Computed values

crystal & case & functional & remark & result \\
\hline
free-standing (001) slab of monoclinic (P21/c) Hf$_{0.5}$Zr$_{0.5}$O$_2$ with 12 cation layers & alternating Hf/Zr atomic layers, clean surfaces & r2SCAN+rVV10 & not checked against measurements & avg. bond length (cation layer no. 7 from the higher-vacuum-level surface) 2.134 Å; avg. bond length (cation layer no. 8 from the higher-vacuum-level surface) 2.134 Å; avg. bond length (cation layer no. 9 from the higher-vacuum-level surface) 2.133 Å; avg. bond length (cation layer no. 10 from the higher-vacuum-level surface) 2.131 Å; avg. bond length (cation layer no. 11 from the higher-vacuum-level surface) 2.122 Å; avg. bond length (cation layer no. 12 from the higher-vacuum-level surface) 2.061 Å \\
unsupported 8-cation-layer (011) slab cleaved from ferroelectric o-ZrO$_2$ (Pca21) & polarization axis c, -3% applied biaxial strain, adsorbate-free, faces identified by their as-cleaved polarity & r2SCAN+rVV10 & not checked against measurements; the film left that phase as it relaxed, and what it became depends on the search & layer-averaged bond length for cation layer 7 (layer 1 at the positive polar face) 2.134 Å; layer-averaged bond length for cation layer 8 (layer 1 at the positive polar face) 2.105 Å \\
unsupported 8-cation-layer (011) slab cleaved from ferroelectric o-HfO$_2$ (Pca21) & polarization axis c, -3% applied biaxial strain, adsorbate-free & r2SCAN+rVV10 & not checked against measurements; it may have no barrier to the lower form; only metastable & layer-averaged bond length for cation layer 7 (layer 1 at the positive polar face) 2.102 Å; layer-averaged bond length for cation layer 8 (layer 1 at the positive polar face) 2.064 Å \\
a free-standing (110) film of 8 cation layers cut from cubic (fluorite, Fm-3m) CeO2 & with 1 H2O taken up on each face per 42 Å² cell & r2SCAN+rVV10 & not checked against measurements; sensitive to the arrangement of H & avg. bond length (cation layer no. 7 from the higher-vacuum-level surface) 2.348 Å; avg. bond length (cation layer no. 8 from the higher-vacuum-level surface) 2.275 Å \\